crystal & symmetry & functional & result \\
\hline
layered RhLiO2 & R-3m, #166 & AFQMC on the volume (with the RPA's size correction and r2SCAN's curve) & bulk modulus by AFQMC 110.9 GPa; volume by AFQMC 9.40 Å³ per atom \\
AuSr2Sb & Fm-3m, #225 & AFQMC on the volume (with the RPA's size correction) & bulk modulus by AFQMC 40.3 GPa; volume by AFQMC 29.93 Å³ per atom; correction by AFQMC to the volume -2.4 % \\